First-principles data

- AlH(iPr-amd) adsorbed on Cu(111), iPr-amd: N,N'-diisopropylacetamidinate: rev-vdW-DF2 Al–H bond distance in the adsorbate 1.77 Å
- AlH(CH3CH(CH3)O) adsorbed on Al-terminated γ-TiAl(110): rev-vdW-DF2 Al–H bond distance in the adsorbate 1.61 Å
- adsorbed AlH(CH₃)₂Br on Al/Sc-terminated Al₃Sc(111): rev-vdW-DF2 (remark: some starts fell apart, so it may be short-lived) Al–H bond distance in the adsorbate 1.83 Å